{"compound": "Lu₅Zr₂TiN₈", "space_group": "R3̄m, No. 166", "method": "DFT-r2SCAN", "shear modulus [GPa]": 165, "Young's modulus [GPa]": 394}
{"compound": "Ti₄CN₃", "space_group": "R3̄m, No. 166", "method": "DFT-r2SCAN", "shear modulus [GPa]": 206, "Young's modulus [GPa]": 499}
{"compound": "Ba₃Lu₂In₂O₉", "space_group": "R3, No. 146", "method": "DFT-r2SCAN", "shear modulus [GPa]": 56, "Young's modulus [GPa]": 146}
{"compound": "NaBi₃S₅", "space_group": "C2/m, No. 12", "method": "r²SCAN+rVV10", "shear modulus [GPa]": 25, "Young's modulus [GPa]": 61}
{"compound": "RbTaO3", "space_group": "Pm-3m", "method": "DFT-r2SCAN", "shear modulus [GPa]": 139, "Young's modulus [GPa]": 340}
{"compound": "Ti2CuB3", "space_group": "Cmcm", "method": "DFT-r2SCAN", "shear modulus [GPa]": 187.2, "Young's modulus [GPa]": 438}
{"compound": "dysprosium oxide", "space_group": "Ia3̄, No. 206", "experiment": "shear modulus 64.4 GPa (Mn2O3 type, polycrystal, 298 K, resonance), Young's modulus 160 GPa (ceramic)", "method": "DFT-r2SCAN", "shear modulus [GPa]": 68, "Young's modulus [GPa]": 177}
{"compound": "Fe3CoSi4", "space_group": "P3", "method": "DFT-PBEsol", "shear modulus [GPa]": 141, "Young's modulus [GPa]": 352}
{"compound": "BPH₄", "space_group": "P3₁, No. 144", "method": "r²SCAN+rVV10", "shear modulus [GPa]": 3, "Young's modulus [GPa]": 8}
{"compound": "Rb₄NaGaP₂", "space_group": "Ibam, No. 72", "method": "DFT-PBEsol", "shear modulus [GPa]": 5, "Young's modulus [GPa]": 12}
{"compound": "ZnIn₅O₈", "space_group": "F4̄3m, No. 216", "method": "r²SCAN+rVV10", "shear modulus [GPa]": 51, "Young's modulus [GPa]": 137}
{"compound": "BaAgO2", "space_group": "P4/mmm", "method": "DFT-r2SCAN", "shear modulus [GPa]": 51, "Young's modulus [GPa]": 129}
{"compound": "WC-type molybdenum monocarbide", "method": "DFT-r2SCAN", "shear modulus [GPa]": 254, "Young's modulus [GPa]": 618}
{"compound": "Ba2InUS6", "space_group": "P21/c", "method": "DFT-r2SCAN", "shear modulus [GPa]": 23, "Young's modulus [GPa]": 60}
{"compound": "lithium metavanadate", "space_group": "P2₁/c, No. 14", "method": "DFT-r2SCAN", "shear modulus [GPa]": 19, "Young's modulus [GPa]": 48}
{"compound": "CsAsO₃", "space_group": "P4̄2₁c, No. 114", "method": "DFT-r2SCAN", "shear modulus [GPa]": 10, "Young's modulus [GPa]": 25}